Formula, Space group, System, Theory, ΔHf [eV per atom], expt.
Be4LiN3, P3m1, -, r2SCAN meta-GGA, -1.10, -
NiNb, Pnma, NSP calculation, r2SCAN meta-GGA, -0.12, NiNb (phase not stated): formation enthalpy -0.234 eV/atom
Bi2MnCa, P4/nmm, -, r2SCAN meta-GGA, -0.51, -
Ta2Ga4Ge, Cmcm, no spin, r2SCAN meta-GGA, -0.20, -